When CH2N(a) → CH2(a) + N(a) on the (110) face of CsCl-prototype RuSi terminated by both Ru and Si is calculated with r2SCAN+rVV10//rev-vdW-DF2 (remark: the same calculation in rev-vdW-DF2 missed its lab check), the activation energy from the adsorbed reactant is 2.23 eV.

When the surface reaction cyclo[CH(CH2CH3)CH2CH2CH2CH2CH2](ads) → cyclo[C(CH2CH3)CH2CH2CH2CH2CH2](ads) + H(ads) on Mo(110) is calculated with RPBE//rev-vdW-DF2 (remark: the reactant is unbound in this method, so this means little), the activation energy from the adsorbed reactant is 1.47 eV.

When the elementary step SiH3CH2CHCH2* → SiH2CH2CHCH2* + H* at the Co/Si-terminated (100) surface of CoSi is calculated with r2SCAN+rVV10//rev-vdW-DF2 (remark: the same calculation in rev-vdW-DF2 missed its lab check; the barrier may be too low, as DFT didn't follow the whole path; it probably has a faster way to split; the slab's lower magnetic state isn't used), the activation energy from the adsorbed reactant is 0.21 eV and the transition-state energy relative to the gas-phase reactant is -2.32 eV.

When the reaction Rh(hfac)(CO)2* → Rh(CF3C(O)CC(CF3)O)(CO)2* + H* on Rh(211) (hfac: hexafluoroacetylacetonate) is calculated with r2SCAN+rVV10//rev-vdW-DF2 (remark: the same calculation in rev-vdW-DF2 missed its lab check; the slab's lower magnetic state isn't used), the activation energy from the adsorbed reactant is 1.25 eV and the transition-state energy relative to the gas-phase reactant is -3.41 eV.

We ran r2SCAN+rVV10//rev-vdW-DF2 on the reaction NH* → H* + N* on Ni/Si-terminated NiSi(010) (axes b < a < c) (remark: the same calculation in rev-vdW-DF2 missed its lab check) and found that its activation energy from the adsorbed reactant is 1.48 eV.

We ran optB88-vdW//rev-vdW-DF2 on CH3NH2* → CH2NH2* + H* on the N-terminated ε-TaN(10-11) surface (remark: the same calculation in rev-vdW-DF2 missed its lab check) and found that its activation energy from the adsorbed reactant is 1.00 eV and its transition-state energy relative to the gas-phase reactant is -0.93 eV.

We ran r2SCAN+rVV10//rev-vdW-DF2 on the decomposition of surface-bound SiH2Cl to surface-bound SiH2 and chlorine adatom on W(110) (remark: the same calculation in rev-vdW-DF2 missed its lab check) and found that its activation energy from the adsorbed reactant is 0.39 eV.

We ran RPBE//rev-vdW-DF2 on the reaction MoH2Cp2* → MoH2(cyclo[CCHCHCHCH])(Cp)* + H* on Si-terminated Mo5Si3(110) (remark: the saddle has no imaginary mode on a rigid slab; the reactant is unbound in this method, so this means little) and found that its activation energy from the adsorbed reactant is 0.91 eV.

We ran RPBE//rev-vdW-DF2 on the process MoO(NH)Cl4(a) → MoO(HCl)NCl3(a) on a β-Mo2N(001) slab terminated by Mo/N (remark: the barrier may be too low, as DFT didn't follow the whole path) and found that its activation energy from the adsorbed reactant is 1.36 eV.

When the reaction iPr-amd* → CH3CH(CH3)NC(CH3)NC(CH3)CH3* + H* on Ni-terminated δ-Ni2Si(100) (axes b < a < c) (iPr-amd: N,N'-diisopropylacetamidinate) is calculated with r2SCAN+rVV10//rev-vdW-DF2 (remark: the same calculation in rev-vdW-DF2 missed its lab check), the activation energy from the adsorbed reactant is 0.83 eV.

We ran optB88-vdW//rev-vdW-DF2 on Mo(PF3)3* dissociation to Mo(PF3)2* + PF3* on Si-terminated MoSi2(112) (tetragonal phase) (remark: the same calculation in rev-vdW-DF2 missed its lab check) and found that its activation energy from the adsorbed reactant is 0.82 eV.

We ran optB88-vdW//rev-vdW-DF2 on the reaction O2* → 2 O* on Ru(10-15) (remark: the same calculation in rev-vdW-DF2 missed its lab check; it probably has a faster way to split) and found that its activation energy from the adsorbed reactant is 0.00 eV and its transition-state energy relative to the gas-phase reactant is -2.86 eV.

When the reaction Co(tmeda)Cl2* → Co(CH3N(CH2)CH2CH2N(CH3)CH3)Cl2* + H* on Si-terminated CoSi2(111) (tmeda: tetramethylethylenediamine) is calculated with r2SCAN+rVV10//rev-vdW-DF2 (remark: the same calculation in rev-vdW-DF2 missed its lab check), the activation energy from the adsorbed reactant is 0.93 eV and the transition-state energy relative to the gas-phase reactant is -0.96 eV.

We ran r2SCAN+rVV10//rev-vdW-DF2 on the splitting of surface-bound SiCl3OCH(CH2N(CH3)2)(CH3) into surface-bound SiCl2OCH(CH2N(CH3)2)(CH3) and one Cl adatom on the NiSi2(111) slab terminated by silicon (remark: the same calculation in rev-vdW-DF2 missed its lab check) and found that its activation energy from the adsorbed reactant is 0.71 eV and its transition-state energy relative to the gas-phase reactant is -0.58 eV.

We ran r2SCAN+rVV10//rev-vdW-DF2 on the decomposition of surface-bound CH2CN to surface-bound CHCN and hydrogen adatom on Cu(111) (remark: the same calculation in rev-vdW-DF2 missed its lab check) and found that its activation energy from the adsorbed reactant is 1.32 eV.

When the decomposition of surface-bound SiCl(CH3)3 to surface-bound Si(CH3)3 and chlorine adatom on Ir(111) is calculated with RPBE//rev-vdW-DF2 (remark: the reactant is unbound in this method, so this means little), the activation energy from the adsorbed reactant is 1.08 eV.

When the reaction TiNCl3* → TiCl3* + N* on N/Ti-terminated TiN(100) is calculated with rev-vdW-DF2 (remark: this method missed its lab check), the activation energy from the adsorbed reactant is 2.46 eV.

We ran RPBE//rev-vdW-DF2 on the reaction Co(Cp)* → Co* + (Cp)* on Co(0001) (remark: the saddle has no imaginary mode on a rigid slab) and found that its activation energy from the adsorbed reactant is 1.23 eV.

When the elementary step CH2OH* → HCHO* + H* at the Al/Ni-terminated (110) surface of NiAl is calculated with r2SCAN+rVV10//rev-vdW-DF2 (remark: the same calculation in rev-vdW-DF2 missed its lab check), the activation energy from the adsorbed reactant is 0.53 eV.

When the reaction SiHBr* → SiH* + Br* on Si/Ti-terminated C54-TiSi2(131) (axes a < b < c) is calculated with optB88-vdW//rev-vdW-DF2 (remark: the same calculation in rev-vdW-DF2 missed its lab check), the activation energy from the adsorbed reactant is 0.02 eV.

When the Cl dissociation step SiCl3OC(CH3)(CHC(CH3)(O))(ad) → SiCl2OC(CH3)(CHC(CH3)(O))(ad) + Cl(ad) on the Si-terminated IrSi(011) slab (bulk cell with b < a < c) is calculated with r2SCAN+rVV10//rev-vdW-DF2 (remark: the same calculation in rev-vdW-DF2 missed its lab check; a lower, chelated state may have been missed), the activation energy from the adsorbed reactant is 0.85 eV.

When C2H4(ads) → 2 CH2(ads) on TaSi2(10-12) with Si termination is calculated with r2SCAN+rVV10//rev-vdW-DF2 (remark: the same calculation in rev-vdW-DF2 missed its lab check; the surface itself rearranges), the activation energy from the adsorbed reactant is 1.04 eV and the transition-state energy relative to the gas-phase reactant is -0.24 eV.

We ran RPBE//rev-vdW-DF2 on the reaction tmm* → CH2C(CH)CH2* + H* on Al-terminated θ-CuAl2(001) (tmm: trimethylenemethane) (remark: the surface itself rearranges) and found that its activation energy from the adsorbed reactant is 1.95 eV.

When the reaction star-C4* → CCC* + C* on Al/Co-terminated CoAl(110) (star-C4: three bare carbon atoms around a fourth) is calculated with r2SCAN+rVV10//rev-vdW-DF2 (remark: the same calculation in rev-vdW-DF2 missed its lab check; the energy of spin polarization is rev-vdW-DF2's; the program warned about an electronic state; the slab's lower magnetic state isn't used), the activation energy from the adsorbed reactant is 0.59 eV.

When CH2CCH2* dissociation to CH2C* + CH2* on Si-terminated WSi2(112) (tetragonal phase) is calculated with r2SCAN+rVV10//rev-vdW-DF2 (remark: the same calculation in rev-vdW-DF2 missed its lab check; the surface itself rearranges), the activation energy from the adsorbed reactant is 0.58 eV and the transition-state energy relative to the gas-phase reactant is -1.63 eV.

We ran r2SCAN+rVV10//rev-vdW-DF2 on the reaction Ru(acac)2(CO)* → Ru(acac)2* + CO* on Al-terminated RuAl(100) (acac: acetylacetonate) (remark: the same calculation in rev-vdW-DF2 missed its lab check; the saddle has no imaginary mode on a rigid slab) and found that its activation energy from the adsorbed reactant is 1.60 eV.

When the elementary step AlHF* → AlF* + H* at the Al/Rh-terminated (110) surface of RhAl is calculated with r2SCAN+rVV10//rev-vdW-DF2 (remark: the same calculation in rev-vdW-DF2 missed its lab check; a bond is so stretched that an adsorbate may be little more than its pieces), the activation energy from the adsorbed reactant is 0.02 eV.